First-principles data

Crystal; Space group; System; Functional; Remark; Result
ScAg5O9; P1, #1; two widely spaced dopants; r2SCAN0; -; "calculated widest gap near the Fermi level 2.563 eV; calculated gap between filled and empty levels 2.563 eV"
ordered Mg0.5Zn1.5RhSi; P3m1, #156; Ge_Si (site 1 of 2), 1-in-8 replacement; DFT-r2SCAN; -; "lattice constant a 4.075 Å; lattice constant c 8.348 Å; mean distance from the doped site to its 3 nearest neighbours 2.405 Å; change in volume per atom 0.608 %"
IrRhNi2; I-4m2, #119; -; BEEF-vdW; -; density of states within about 0.4 eV of the Fermi level 1.494 states/eV per atom
AsS; P212121, #19; S_i^0, 32-atom supercell, As-rich conditions; r2SCAN+D3(BJ); doubtful: it includes the strain energy of another functional's geometry; formation energy 0.02 eV